PBEsol+D3 gives bromine(III) fluoride (BrF$_3$) in Cmc2$_1$ a lowest optical phonon frequency at Γ (imaginary shown as negative) of 46.13 cm⁻¹. r2SCANh predicts that Ca2PF in Pmmn (+1% biaxial strain in the (001) plane) has a calculated minimum direct band gap of 2.067 eV, a ΔE vs. the undeformed cell of 1.477 meV per atom and a mean biaxial stress (tension positive) of 1.103 GPa. PBEsol predicts that MgAlInSe4 in Imma has a polycrystalline shear wave velocity of 2.169 km s⁻¹ and a Debye temperature (elastic) of 251.8 K. PBEsol predicts that Heusler ScCu$_2$In has a lowest optical phonon frequency at Γ (imaginary shown as negative) of 123.4 cm⁻¹. PET-OMAD-S (machine-learned potential) gives Mg$_6$In$_2$N in Fm$\bar{3}$m an E$_f$ of -0.3 eV/atom. rVV10 gives HfTiS2Se2 in C2/m a B$_0$ of 38 GPa. r2SCAN predicts that cubic calcium zirconium hexafluoride has an average volume per atom of 19 Å³/atom. HISS+SOC gives SrRu2GeP in I4mm a calculated energy gap of 0.0 eV. optB88-vdW gives Li$_2$Tl$_2$STe$_3$ in C2 a directional harmonic mean hole mass ⟨1/m$_h$*⟩⁻¹ of 0.239 m_e. PET-MAD-S 1.6 (machine-learned potential) gives Ru$_3$PtCu$_2$Al$_6$ in I4mm a Debye temperature (elastic) of 487.1 K. HSE06 gives VPt in P2$_1$/m (remark: without LO-TO splitting) a maximum zone-center phonon frequency (no LO-TO splitting) of 254 cm⁻¹. Measurements on Si0.5Ge0.5 (alloy, amorphous) find an optical gap of 1.43 eV (film, hydrogenated a-Si,Ge:H, about 50 at.% Ge, magnetron sputtered, Tauc plot). GFN1-xTB (tight binding) gives ordered Si$_{0.5}$Ge$_{0.5}$ in P$\bar{6}$m2 (remark: doubtful: the gap is so narrow that the bands may be crossed or inverted) a calculated energy gap of 0.1 eV. HSE06 predicts that Sc2O in Fddd has a density of states within about 0.4 eV of the Fermi energy of 0.381 states/eV per atom. HSE06 gives Zr2VC3 in I4/mmm a calculated energy gap of 0.0 eV. In experiments on unstrained NaNbO3 (Pbcm), the static permittivity is 260 (298 K, at 1 kHz). PBEsol gives ilmenite-type sodium metaniobate (-1% biaxial strain in the (0001) plane) a total (electronic + ionic) dielectric constant of 14. OFR2 gives CaAgZnSi$_2$ in I$\bar{4}$m2 (-1.5% biaxial strain in the (001) plane) a density of states within about 0.2 eV of the Fermi energy of 0.185 states/eV per atom, a ΔE vs. the undeformed cell of 4.969 meV per atom and a mean biaxial stress (tension positive) of -2.425 GPa. PBEsol+SOC predicts that Zr2MoSi6 in C222 (remark: doubtful: it includes the strain energy of another functional's geometry) has an E$_f$ of -0.6 eV/atom. PBEsol gives TaAu in P4/mmm (3 + 3 superlattice) an ab-plane electron-phonon resistivity at 300 K of 22.44 μΩ-cm, a phonon-limited resistivity along the c axis at 300 K of 31.34 μΩ-cm, an electron-phonon coupling strength λ of 0.326 and a mean free path of electrons at 300 K of 7.001 nm. PBEsol gives NiPt5Cu4Ga2 in C2/m (at 8 GPa) a lowest optical phonon frequency at Γ (imaginary shown as negative) of 30.28 cm⁻¹. TPSSh gives HfZr$_2$O$_6$ in Cm a calculated energy gap of 5.0 eV. PET-OMat-S (machine-learned potential) gives Zr$_2$Rh$_3$Si in R$\bar{3}$m an E$_f$ of -0.9 eV/atom. HSE06+D3(BJ) gives trigonal copper thorium bromide Cu₂ThBr₆ in P3̄1m a calculated energy gap of 3.6 eV. PBEsol predicts that LaNi$_2$Ga in R$\bar{3}$m has an average volume per atom of 18 Å³/atom. PBEsol predicts that manganese(IV) oxide (MnO$_2$) in Pnnm (at 4.5 GPa) has a lowest optical phonon frequency at Γ (imaginary shown as negative) of 188.8 cm⁻¹. LDA gives Te$_4$O$_9$ in R$\bar{3}$ (remark: doubtful: it includes the strain energy of another functional's geometry) an E$_f$ of -1.3 eV/atom. HSE06 gives BaInAl$_2$Ge in Imm2 a density of states within about 0.2 eV of the Fermi energy of 0.279 states/eV per atom. PBEsol predicts that Y3Al in Pm-3m has an E$_f$ of -0.2 eV/atom. PET-MAD-S 1.6 (machine-learned potential) predicts that CsTl2BiF6 in R3 has a B$_0$ of 21 GPa. PBEsol predicts that ZrGa$_2$ in P6/mmm (remark: without LO-TO splitting) has a maximum zone-center phonon frequency (no LO-TO splitting) of 299 cm⁻¹. MS2 gives BaMgSe2 in R3m an E$_f$ of -1.6 eV/atom. r2SCAN predicts that Pd$_7$Sn in Fm$\bar{3}$m has a calculated energy gap of 0.0 eV. HSE06 predicts that Ba$_2$As in I4/mmm has a lowest optical phonon frequency at Γ (imaginary shown as negative) of -41.35 cm⁻¹.